[r2SCAN] Si on the Mo site at the coincidence interface between tetragonal MoSi2(110) and N-terminated TaN(0001) in the WC structure, one antisite atom per 0.71 nm², matched at 4:9 surface cells, rotated by 0.1°, TaN strained by 2.8% and 2.5% (remark: not checked against measurements; an idealized interface, with no sites tried inside the TaN; the host has moments that may be an artifact; the fracture surfaces are metastable): free-surface segregation energy from a substitutional site in bulk MoSi2 (negative if bound) (antisite atom on the TaN fracture surface) = -7.92 eV
[r2SCAN] Cl substituting for Si at the coincidence interface of tetragonal MoSi2(110) with Si-terminated 3C-SiC(111), one solute atom per 0.71 nm², matched at 4:9 surface cells, rotated by 0.1°, SiC strained by -2% and -2.3% (remark: not checked against measurements; an idealized interface, with no sites tried inside the SiC; includes a transfer of charge that parted faces wouldn't have): impurity segregation energy to the cleaved SiC face from substitutional solution in bulk MoSi2 (negative favours segregation) = -5.93 eV
[r2SCAN] Al substituting for Mo at the tetragonal MoSi2(110)/Ti-terminated TiN(111) coincidence interface, one solute atom per 0.71 nm², matched at 4:9 surface cells, rotated by 0.1°, TiN strained by 0.9% and 0.6% (remark: not checked against measurements; an idealized interface, with no sites tried inside the TiN; the conductor would break within itself first): fracture-surface segregation energy of a substitutional solute relative to bulk MoSi2, solute on the MoSi2 side (negative if bound) = -3.50 eV
[r2SCAN] Mo substituting for Si at the coincidence interface of tetragonal MoSi2(110) with Ti(0001), one antisite atom per 0.71 nm², matched at 4:9 surface cells, rotated by 0.1°, Ti strained by 2.8% and 2.5% (remark: not checked against measurements; an idealized interface, with no sites tried inside the Ti; a lower, rearranged form isn't counted; the conductor would break within itself first): free-surface segregation energy from a substitutional site in bulk MoSi2 (negative if bound) (antisite atom on the Ti fracture surface) = -0.58 eV
[r2SCAN] Si substituting for Mo at the coincidence interface of tetragonal MoSi2(110) with bcc Ta(110), one antisite atom per 1.06 nm², matched at 3:7 surface cells, rotated by 24.7°, Ta strained by 1.4% and -3.1% (remark: not checked against measurements; an idealized interface, with no sites tried inside the Ta; the conductor would break within itself first): free-surface segregation energy from a substitutional site in bulk MoSi2 (negative if bound) (antisite atom on the Ta fracture surface) = -5.31 eV